Task: estimate the HSE06 result for CdHgSSe (#186).
Answer: computed smallest direct gap 0.737 eV

Q: What does r2SCAN give for Sr4PbS5 (I4/m) (remark: doubtful)?
A: The mean electron effective mass is 0.46 m_e.